Calculated properties

r2SCAN+rVV10 gives the reaction Y-O + NH3 → Y-NH2 + H-O of one molecule with one Y-O bond in amorphous Y2O3 network (at one 2.12 Å bond picked for a low transition state, with the attacked Y bonded to 5 O, and the leaving O to 4 Y at angles of 96°, 98° and 160° to the bond) (remark: not checked against measurements; a learned potential made the glass; other bonds change too; the search is unsure in glasses with a metal) an energy of the molecule beside the bond before it reacts (relative to the free gas and the empty glass) of -0.31 eV.
rev-vdW-DF2 on r2SCAN+rVV10 geometries predicts that the reaction Si-C + HBr → Si-Br + H-C of one molecule with one Si-C bond in organosilicate glass (SiCOH) with CH2 as a quarter of its bridges (modelled as Si32C16O48H32) (at one 1.84 Å bond picked as typical, with the attacked Si bonded to 3 O and 1 C, and the leaving C to 2 H and 2 Si at angles of 110°, 110° and 110° to the bond) (remark: not checked against measurements; the glass is a bond-switching model) has an energy of the molecule beside the bond before it reacts (relative to the free gas and the empty glass) of -0.53 eV.
rev-vdW-DF2 on r2SCAN+rVV10 geometries predicts that the reaction Zn-O + CH3OH → Zn-OCH3 + H-O of one molecule with one Zn-O bond in amorphous InGaZnO4 network (at one 1.97 Å bond picked for a low transition state, with the attacked Zn bonded to 4 O, and the leaving O to 2 Zn and 2 In at angles of 84°, 113° and 166° to the bond) (remark: not checked against measurements; a learned potential made the glass; other bonds change too; the search is unsure in glasses with a metal) has an energy of the molecule beside the bond before it reacts (relative to the free gas and the empty glass) of 1.17 eV.
r2SCAN on r2SCAN+rVV10 geometries predicts that the reaction Mg-O + NH3 → Mg-NH2 + H-O of one molecule with one Mg-O bond in amorphous CaMgSi2O6 network (at one 2.19 Å bond picked as typical, with the attacked Mg bonded to 6 O, and the leaving O to 1 Si, 2 Mg and 1 Ca at angles of 93°, 113° and 138° to the bond) (remark: not checked against measurements; a learned potential made the glass; other bonds change too; the search is unsure in glasses with a metal) has an energy of the molecule beside the bond before it reacts (relative to the free gas and the empty glass) of -0.06 eV.